Computed values

We ran GGA-PBEsol on monoclinic Al3PAsSb (Cm, no. 8) and found that its bulk modulus is 69 GPa.
We ran Stillinger-Weber (force field) on monoclinic CdHg2ZnTeS3 (Cm, no. 8) and found that its bulk modulus is 67 GPa.
We ran LDA on cubic AgCuAl6 (Fm-3m, no. 225) and found that its bulk modulus is 101 GPa.
We ran GGA-PBEsol on tetragonal SrAuAl3 (I4mm, no. 107) and found that its bulk modulus is 74 GPa.
When LuInB2O6 (R-3) is calculated with GGA-PBEsol, the bulk modulus is 160 GPa.
We ran MACE-MPA-0 (machine-learned potential) on tetragonal CuSbAs2 (I-42d, no. 122) and found that its bulk modulus is 62 GPa.
We ran PET-OMat-S (machine-learned potential) on tetragonal Rb2PdH2 (I4/mmm, no. 139) and found that its bulk modulus is 14 GPa.
When monoclinic MgNb2O6 (C2/m, no. 12) is calculated with GGA-PBEsol, the bulk modulus is 112 GPa.
When Rb4SnGe3Sb2Bi2 (Cm) is calculated with PET-OMat-S+D3(BJ) (machine-learned potential), the bulk modulus is 24 GPa.
We ran r²SCAN on TiB (Cmcm) and found that its bulk modulus is 214 GPa.
We ran GGA-PBEsol on hexagonal BaCa5Sr2Ta4O18 (P-6, no. 174) and found that its bulk modulus is 97 GPa.
When trigonal TaTi2Co9 (P-3m1, no. 164) is calculated with GGA-PBEsol, the bulk modulus is 252 GPa.
We ran r2SCAN+D3(BJ) on NaZnCl3 (Cmc21) and found that its bulk modulus is 18 GPa.
When Cr2Ni (Fmmm) is calculated with GGA-PBEsol, the bulk modulus is 269 GPa.
When monoclinic CoCuNi2 (P2/m, no. 10) is calculated with r²SCAN, the bulk modulus is 201 GPa.
When rhombohedral NbMo6 (R-3m, no. 166) is calculated with GGA-PBEsol, the bulk modulus is 267 GPa.
When Sc2AlSiGe (Imm2) is calculated with GGA-PBEsol, the bulk modulus is 100 GPa.
When tetragonal TiNiIn5 (P4/mmm, no. 123) is calculated with PET-OMat-S (machine-learned potential), the bulk modulus is 70 GPa.
We ran GGA-PBEsol on hexagonal KGaSi (P-6m2, no. 187) and found that its bulk modulus is 35 GPa.
When NaBiF4 (P4/mmm) is calculated with SevenNet-l3i5 (machine-learned potential), the bulk modulus is 58 GPa.
When trigonal FeCo4Pd (P3m1, no. 156) is calculated with EAM (force field), the bulk modulus is 168 GPa.
When trigonal AlSc2In3N6 (P3m1, no. 156) is calculated with PET-OMat-S (machine-learned potential), the bulk modulus is 180 GPa.
When Cd4HgTe5 (R3m) is calculated with PET-MAD-S 1.6 (machine-learned potential), the bulk modulus is 37 GPa.
We ran MACE-MPA-0 (machine-learned potential) on rhombohedral Sc2Pd3In2 (R-3m, no. 166) and found that its bulk modulus is 86 GPa.
We ran HSE on cubic HfRhPdSn (F-43m, no. 216) and found that its bulk modulus is 179 GPa.
We ran PET-OMat-S (machine-learned potential) on tetragonal BNbO4 (I-4, no. 82) and found that its bulk modulus is 94 GPa.
When TaAgCu2 (Fm-3m) is calculated with GGA-PBEsol, the bulk modulus is 186 GPa.
We ran MACE-MPA-0 (machine-learned potential) on orthorhombic La2Pd2Ge (Immm, no. 71) and found that its bulk modulus is 69 GPa.
When trigonal Co2AlGe2 (P-3m1, no. 164) is calculated with GGA-PBEsol, the bulk modulus is 157 GPa.
We ran GGA-PBEsol on tetragonal La2PdCu (P4/mmm, no. 123) and found that its bulk modulus is 66 GPa.
When monoclinic SrCN2 (C2/m, no. 12) is calculated with PET-OMAD-S (machine-learned potential), the bulk modulus is 60 GPa.
We ran PET-OMAD-S (machine-learned potential) on trigonal SrCaHg2Sn2 (P3m1, no. 156) and found that its bulk modulus is 45 GPa.